DFT (PBEsol) predicts that Ni4GeSi3 [Pm] (+3.6% shear strain between [001] and [100]) has a mean NN distance of 2.280 Å, a shortest bond length from Ni to its first coordination sphere of 2.240 Å and a distance from Ni to its farthest first-shell neighbor of 2.745 Å.
r2SCAN meta-GGA gives wurtzite AlN [P6_3mc] (lattice fixed to that of GaN) a static dielectric constant of 9.1. Experiment gives unstrained AlN (wurtzite, P63mc) a static permittivity of 9.14 (average).
DFT (PBE) predicts that stannite CdCu2SiTe4 has a calculated band gap of 0.26 eV.
r2SCAN meta-GGA predicts that CuInLi2 [Fm-3m] has a mean atomic volume of 15.2 Å^3/atom.
r2SCAN meta-GGA predicts that N4Ru3Zr [C2/m] has a D_calc of 9.111 g/cc, a mean NN distance of 2.118 Å, an a-axis length of 9.546 Å, a cell parameter along the b axis of 3.193 Å, a c-axis length of 5.419 Å and a β (conventional cell) of 96.23 deg.
DFT (PBE) predicts that Co4Cu2NiPt [P2/m] has a near-Fermi-level density of states (DOS, window half-width ≈ 0.2 eV) of 1.143 states/eV per atom, a spin polarization around the Fermi energy of -68.53 % and a maximum atom-resolved spin moment of 1.761 μ_B.
MS2 gives rocksalt CHf [Fm-3m] a near-Fermi-level density of states (DOS, window half-width ≈ 0.2 eV) of 0.131 states/eV per atom.
DFT-LDA gives MgCdAl4O8 [F-43m] (remark: doubtful: it includes the strain energy of another functional's geometry) a ΔH_f of -3.04 eV atom⁻¹.
rSCAN predicts that KMgSb [P4/nmm] ((001)-plane biaxial strain: -4.5%, cell clamped out of plane) has an electron effective mass of 0.35 m_0.
MACE-MPA-0+D3(BJ) (machine-learned potential) predicts that AlIn2O6Sc [R3] ((0001)-plane biaxial strain: +1.2%) has a mean atomic volume of 11.6 Å^3/atom.
MACE-MPA-0 (machine-learned potential) gives HfO5W [Pmm2] ((001)-plane biaxial strain: +2%, cell clamped out of plane) an E_strained − E_unstrained of 15.27 meV/atom and an average in-plane stress (σ_xx + σ_yy)/2 (tensile > 0) of 7.958 GPa.
r²SCAN+rVV10 gives Hf2SSe2Te [P3m1] (at 1 GPa) a calculated band gap of 0.00 eV.
B3LYP predicts that BaSnZr2O6 [P4/mmm] has a calculated band gap of 4.62 eV.
DFT (PBE) gives a two-dimensional crystal of HfSe2 (under an in-plane biaxial strain of -1%) an ionization potential (IP) of 6.45 eV.
r2SCAN meta-GGA predicts that C2In2Mn3Ru3 [P4mm] (remark: doubtful: it includes the strain energy of another functional's geometry) has a ΔH_f of -0.05 eV atom⁻¹.
PET-MAD-S 1.6 (machine-learned potential) gives Si2CGe [Pmn21] (-0.75% biaxial strain in the (001) plane) an E_strained − E_unstrained of 1.629 meV/atom and an average in-plane stress (σ_xx + σ_yy)/2 (tensile > 0) of -2.374 GPa.